| Formula | Symmetry | Functional | Remark | ΔE relative to Pna21 [meV atom⁻¹] |
|---|---|---|---|---|
| Sc2O3 | R3m | r²SCAN+rVV10 | - | 52.34 |
| chalcopyrite magnesium silicon nitride | - | SCAN | doubtful: it includes the strain energy of another functional's geometry | 32.64 |
| ZnGeN2 | P21/c | PBE | doubtful: it includes the strain energy of another functional's geometry | 66.57 |